LAK on r²SCAN geometries gives an In atom (bonded to 6 O; 3.48 Å from the defect) at interstitial H (charge -1; as a hydroxyl; nearest metals Zn at 2.6 Å, In at 2.6 Å, Zn at 3.0 Å, In at 3.0 Å and In at 3.2 Å) in amorphous In-Ga-Zn oxide (In:Ga:Zn = 5:1:3) (remark: such values missed their lab check, which had only other elements; a learned potential made the glass; it may ionize in a larger cell; metals trap two of the electrons, and in HSE06 such forms are almost never as stable as charge +1; includes a lasting rearrangement of the glass) a ¹¹⁵In quadrupolar coupling constant C_Q of -159 MHz.
LAK on r²SCAN geometries gives an In atom (bonded to 5 O; 2.81 Å from the defect) at interstitial H (charge +1; as a hydroxyl; nearest metals In at 2.6 Å, In at 2.8 Å, In at 2.9 Å, In at 3.0 Å and Ga at 3.1 Å) in amorphous InGaZnO_x (In/Ga/Zn molar ratio 2/2/1) (remark: such values missed their lab check, which had only other elements; a learned potential made the glass) a ¹¹⁵In quadrupolar coupling constant C_Q of 156 MHz.